Calculated properties

formula & case & functional & remark & result \\
\hline
clean Si(001)-2×1 with rebonded SB steps & reaction Si2H6(g) → Si2H5* + H* (dissociative adsorption) at the two atoms of the upper terrace's last dimer (bare Si and bare Si), 4.73 nm² cell & HSE06-D3(BJ)//r²SCAN+rVV10 & not checked against measurements; the steps were kept buckled, though a level form with spins is lower in some methods & adsorption energy before reaction (negative if bound) -0.83 eV; reaction energy (from the separated reactants to the product) -2.55 eV \\
(10-10) face of AlN with one F adsorbed on each topmost Al site and one H on each topmost N site & etch step *AlF + HCl(g) → *AlF-Cl + H (on 1 N) (HCl splitting its H-Cl bond), 0.93 nm² slab model & HSE06-D3(BJ)//r²SCAN+rVV10 & not checked against measurements & adsorption energy before reaction (negative if bound) -0.44 eV; reaction energy (from the separated reactants to the product) 0.60 eV \\
4H-SiC(000-1) covered with H & reaction SiH2(g) + H* → SiH3* (insertion in a surface bond) at a surface C atom, lateral cell area of 0.98 nm² & HSE06-D3(BJ)//r²SCAN+rVV10 & not checked against measurements; a structure isn't fully relaxed & adsorption energy before reaction (negative if bound) -0.59 eV; reaction energy (from the separated reactants to the product) -3.08 eV \\
hydrogen-terminated Ge(110) surface & reaction SiH3(g) + H* → SiH4(g) (abstraction by a radical) at a surface Ge atom, lateral cell area of 1.36 nm² & RPBE//r²SCAN+rVV10 & not checked against measurements; the surface has already gained unpaired spins & adsorption energy before reaction (negative if bound) 0.26 eV \\
α-cristobalite SiO$_{2}$(101) with an F coverage of 4.9 nm⁻² & ligand transfer F* + Hhfac → hfac* + HF, which hands hfac to a top Si atom (originally bonded to 3 O and 1 F), A = 1.63 nm² per surface cell & RPBE//r²SCAN+rVV10 & not checked against measurements & adsorption energy before reaction (negative if bound) 0.32 eV; reaction energy (from the separated reactants to the separated products) 1.51 eV; reaction energy (from the separated reactants to the adsorbed products, before desorption) 1.99 eV; desorption energy of the gaseous product -0.48 eV; reaction energy (from the separated reactants to the separated products, in the surface's lowest form found) 1.35 eV \\
Si$_{0.5}$Ge$_{0.5}$(100)-(2×1) with one H per dimer atom & etch step (*Ge)2SiF2 + HF(g) → (*Ge)SiF3 + *GeH (HF breaking the Si-Ge back bond; once the site has reacted with 1 HF), four-coordinate silicon site, initial bond distances 1.60 and 1.60 Å to fluorine, 2.37 and 2.37 Å to germanium, 1.22 nm² cell & rev-vdW-DF2//r²SCAN+rVV10 & not checked against measurements; one random arrangement of the alloy & adsorption energy before reaction (negative if bound) -0.24 eV; reaction energy (from the separated reactants to the product) -0.97 eV \\
hydroxylated HfO$_{2}$ (monoclinic) (-111), 2.3 terminal + 2.3 bridging OH/nm^2 & reaction O-H* + HfCp(NMe2)3 → O-Hf(NMe2)3* + CpH (first ligand exchange), lateral cell area of 1.31 nm² & HSE06-D3(BJ)//r²SCAN+rVV10 & not checked against measurements & adsorption energy before reaction (negative if bound) -1.46 eV; reaction energy (from the separated reactants to the separated products) -2.82 eV; reaction energy (from the separated reactants to the adsorbed products, before desorption) -3.42 eV; desorption energy of the gaseous product 0.60 eV \\
bare Ru(0001) & reaction W(CO)6 → W(CO)5* + CO* (dissociative adsorption), 1.01 nm² cell & RPBE//r²SCAN+rVV10 & not checked against measurements & adsorption energy before reaction (negative if bound) -0.80 eV; reaction energy (from the separated reactants to the product) -1.28 eV; reaction energy (from the separated reactants to the product, at the best site found) -1.52 eV \\
LaF$_{3}$(0001) facet & ligand transfer F* + SiHCl(CH3)2 → Cl* + SiHF(CH3)2, which hands Cl to a top La atom (originally bonded to 9 F), A = 1.33 nm² per surface cell & rev-vdW-DF2//r²SCAN+rVV10 & not checked against measurements & adsorption energy before reaction (negative if bound) -0.48 eV; reaction energy (from the separated reactants to the separated products) -0.38 eV; reaction energy (from the separated reactants to the adsorbed products, before desorption) -0.08 eV \\
amorphous Al$_{2}$O$_{3}$ with 7.2 OH/nm² & reaction O-H* + HfCl4 → O-HfCl3* + HCl (first ligand exchange), lateral cell area of 1.11 nm² & ωB97M-V//r²SCAN+rVV10 & not checked against measurements; one patch of a glass that a learned potential made; other bonds change too & adsorption energy before reaction (negative if bound) -2.79 eV; reaction energy (from the separated reactants to the separated products) -1.66 eV; reaction energy (from the separated reactants to the adsorbed products, before desorption) -1.92 eV; desorption energy of the gaseous product 0.26 eV \\
NH$_{2}$/NH-terminated β-Si$_{3}$N$_{4}$(0001) (6.0 NH$_{2}$/nm², 6.0 NH/nm²) & etch step (*N)2(*NH)Si(SH) + HF(g) → (*N)2SiF(SH) + *NH2 (HF breaking the Si-N back bond (to *NH)), 1.50 nm² slab model & HSE06-D3(BJ)//r²SCAN+rVV10 & not checked against measurements & adsorption energy before reaction (negative if bound) -0.68 eV; reaction energy (from the separated reactants to the product) 1.43 eV \\
stepped H-covered Si(001)-(2×1) with SB steps of the rebonded type & reaction Cl(g) + H* → HCl(g) (abstraction by a radical) at a surface Si atom that is rebonded to a step, lateral cell area of 4.73 nm² & rev-vdW-DF2//r²SCAN+rVV10 & not checked against measurements; an electron probably moves on adsorption; the surface has already gained unpaired spins & adsorption energy before reaction (negative if bound) -1.94 eV \\
GaN(0001) with H background coverage around the reaction site & reaction InCH3(g) + NH2* → NH(InH(CH3))* (insertion in a surface bond) at a surface Ga atom, H coverage of 3/4 monolayer, adjacent Ga-H group, surface supercell of 1.05 nm² & r²SCAN+rVV10 & not checked against measurements; the surface rearranged as it relaxed & adsorption energy before reaction (negative if bound) -2.76 eV; reaction energy (from the separated reactants to the product) -1.55 eV \\
clean GaAs(001)-β2(2×4) & reaction SiH4(g) → SiH3* + H* (dissociative adsorption) at the two atoms of one dimer (bare As and bare As), outermost-layer dimer, 2.55 nm² slab cell & ωB97M-V//r²SCAN+rVV10 & not checked against measurements & adsorption energy before reaction (negative if bound) -0.40 eV; reaction energy (from the separated reactants to the product) 0.47 eV \\
bare anatase TiO$_{2}$(101) & etch step Cl2(g) → Cl (on 1 O) + Cl (on 1 Ti) (Cl2 breaking its Cl-Cl bond), A = 1.16 nm² per surface cell & HSE06-D3(BJ)//r²SCAN+rVV10 & not checked against measurements & adsorption energy before reaction (negative if bound) -0.47 eV; reaction energy (from the separated reactants to the product) -0.10 eV \\
fluorinated wz-ZnO(10-10), 11.9 F nm⁻² & ligand transfer F* + GeCl4 → Cl* + GeFCl3, which hands Cl to a top Zn atom (originally bonded to 4 F and 1 O), A = 1.34 nm² per surface cell & r²SCAN+rVV10 & not checked against measurements; the surface is metastable, as it has a lower form & adsorption energy before reaction (negative if bound) -0.57 eV; reaction energy (from the separated reactants to the separated products) -0.47 eV; reaction energy (from the separated reactants to the adsorbed products, before desorption) -0.97 eV; desorption energy of the gaseous product 0.51 eV \\